First-principles data

compound & space group & system & theory & computed band gap [eV] \\
\hline
Cs2AgInCl6 double perovskite & Fm-3m & - & HSE06@PBE & 2.26 \\
GaInSSe & #160 & isolated sheet, 1 ML & DFT-LDA & 1.95 \\